Simulation summary

compound; space group; theory; remark; mixing enthalpy with respect to Fd-3m PuZn2 and Fd-3m PuGa2 [meV per atom]
Pu2Zn3Ga; R-3m; HSE06; doubtful: it includes the strain energy of another functional's geometry; -25.30